Calculated properties

r2SCAN+SOC run on Hf2NiZnN (space group #129), (100) surface plane, film 6.8 angstroms in thickness finished: vacuum work function = 3.76 eV
HSE06 run on ScCrS3 (space group R-3), neutral Sc-on-Cr antisite, 30-atom cell finished: calculated widest DOS gap near the Fermi level E_F = 1.823 eV, calculated HOMO-LUMO energy gap ΔE_HL = 1.823 eV, total spin moment per cell = 15 μ_B, maximum spin magnetic moment on a single atom = 2.951 μ_B
optB86b-vdW run on In5Al2N3As4 (space group #160) finished: D(E) averaged from about 0.4 eV below to about 0.4 eV above E_F = 0.083 states/eV per atom
HSE06 run on Ru3Rh (space group Imm2), (100) surface, 4.0 Å film finished: calculated energy gap = 0.00 eV
PBEsol run on Ga5BAs6 (space group #6) finished: 50th-percentile optical transition energy = 3.806 eV
r2SCAN+rVV10 run on MgHf4InN2 (space group #187), neutral hafnium antisite on the indium site, cell size N_atoms = 32 finished: D(E) averaged from about 0.4 eV below to about 0.4 eV above E_F = 0.469 states/eV per atom
BEEF-vdW run on MnSbTe (space group P21/c), (001) surface, 11.8 Å film (remark: doubtful: it includes the strain energy of another functional's geometry) finished: surface energy γ = 0.54 J m-2
TM run on hexagonal ditantalum nitride (space group #162) finished: D(E) averaged from about 0.4 eV below to about 0.4 eV above E_F = 0.372 states/eV per atom
MACE-MPA-0 (machine-learned potential) run on CrFePd5Pt (space group #38) finished: ΔH_f = -0.13 eV/atom
r2SCAN run on TaMn2Ge (space group P4/mmm), Hf substituting for Ta, 1 in 8 (remark: doubtful: the average over energy may be far from the value at the Fermi level itself, and can even change the other way) finished: spin polarisation in the vicinity of the Fermi level = -71.90 %
vdW-DF-cx run on SrMoF6 (space group #5) finished: maximum spin magnetic moment on a single atom = 1.627 μ_B
LDA run on YAg2In (space group Fm-3m), (110) surface, 4.9 Å film finished: calculated energy gap = 0.00 eV